## Bi2 Ca1 Mn2 (P-3m1, No. 164), neutral manganese vacancy, 30-site supercell, all Δμ = 0 relative to the elemental phases
DFT (LDA) results
remark: doubtful: it includes the strain energy of another functional's geometry
formation energy: 0.18 eV

## B2 Ir3 (Fdd2, No. 43), neutral iridium vacancy (site 2 of 2), B-rich limit, 30-atom supercell
DFT-r2SCAN results
formation energy: 1.67 eV

## InGaAs2 (I-42m), neutral As-on-Ga antisite (site 1 of 2), 32-atom cell, from the pure elements
DFT-r2SCAN results
formation energy: 2.29 eV

## Cd5 S6 Se1 Zn2 (R3m, No. 160), neutral cadmium-on-zinc antisite (next to 4 S), 42-site supercell, all Δμ = 0 relative to the elemental phases
optB88-vdW results
remark: doubtful: it includes the strain energy of another functional's geometry
formation energy: 0.22 eV

## K3 O4 Pt2 (Cmcm, No. 63), neutral potassium vacancy (6-fold site), 36-site supercell, all Δμ = 0 relative to the elemental phases
DFT-r2SCAN results
formation energy: 2.77 eV

## In1 S1 Se1 (P21/c, No. 14), neutral oxygen interstitial, 24-site supercell, all Δμ = 0 relative to the elemental phases
SOGGA11 results
remark: doubtful: it includes the strain energy of another functional's geometry
formation energy: 0.06 eV

## ordered Ga0.375Al0.625As (Pm, No. 6), neutral arsenic vacancy (site 5 of 8), 64-site supercell, all Δμ = 0 relative to the elemental phases
DFT (LDA) results
remark: doubtful: it includes the strain energy of another functional's geometry
formation energy: 4.09 eV

## Ga1 Ru3 Ti2 (P-3m1, No. 164), neutral ruthenium vacancy (next to 3 Ga and 5 Ti), 36-site supercell, all Δμ = 0 relative to the elemental phases
PET-MAD-S 1.6 (machine-learned potential) results
formation energy: 2.45 eV